Calculated properties

Experimentally, C (diamond, Fd-3m) has a Poisson's ratio of 0.07 (298 K). According to GFN1-xTB (tight binding), rhombohedral graphite (C) (R3̄m, No. 166) (relaxed from R3̄m polymorph 1) has an elastic constant C44 of 1.07 GPa and a Poisson's ratio (Hill average) of 0.246.